First-principles data

According to DFT-PBEsol, In3P2As (space group P-4m2) (P-4m2 order with 44% unlike pairs) has an enthalpy of formation of -0.21 eV atom⁻¹.
According to DFT-PBEsol, platinum palladium silicide (PtPdSi) (space group Pnma) has a near-Fermi-level density of states (DOS, window half-width ≈ 0.4 eV) of 0.181 states/eV per atom.
At the DFT (LDA) level, C10H8N2S2 (space group P21/c) (at 0.5 GPa) shows a theoretical minimum direct band gap of 2.988 eV.
According to MS1, InAl2N2Sb (space group P3m1) (remark: doubtful: it includes the strain energy of another functional's geometry) has an enthalpy of formation of -0.15 eV atom⁻¹.
At the DFT-PBEsol level, Al2AsSb (space group R3m) shows an enthalpy of formation of -0.24 eV atom⁻¹.
When AsS (realgar (β)) is measured, the formation enthalpy is -33.6 kJ/mol (298 K). According to mBEEF, AsS (arsenic(II) sulfide) (space group Fm-3m) (remark: doubtful: it includes the strain energy of another functional's geometry) has an enthalpy of formation of 0.36 eV atom⁻¹.
According to HSE06+BSE, C8H7AsO2 (space group P2_1) has an electron–hole binding energy of the lowest direct excitonic state of 2.580 eV and a lowest dipole-allowed exciton energy of 2.518 eV.
According to HSE12s, In2Al2NP3 (space group P3m1) (on the lattice of Ga2Al2NP3) has a theoretical minimum direct band gap of 0.233 eV.
At the HISS level, HfNbSe2Te2 (space group P3m1) shows a near-Fermi-level density of states (DOS, window half-width ≈ 0.2 eV) of 0.407 states/eV per atom.
At the optB88-vdW level, C8H12O4 (space group P-1) (at 2 GPa) shows a conduction-band effective mass of 4.07 mₑ.
According to DFT-HSE06, manganese rhodium cobalt silicide (MnRhCoSi) (space group F-43m) (-3% biaxial strain in the (001) plane, other dimensions held) has a theoretical VBM–CBM gap of 0.00 eV.
According to DFT-r2SCAN, Ga2GeN (space group P6_3/mmc) (at 9 GPa) has a unit-cell parameter a of 3.090 Å, a unit-cell parameter c of 12.50 Å, a ρ_calc of 7.261 g/cm^3, an average nearest-neighbour interatomic distance of 2.267 Å, a shortest center-to-vertex distance in the N coordination polyhedron of 2.146 Å and a d_max from N to its first coordination shell of 2.146 Å.